First-principles data

Calculations on a sheet of Sn4PtS5Se5 (Cm) (1 layer) with rev-vdW-DF2 (remark: doubtful) yield a conduction-band effective mass of 0.47 m0.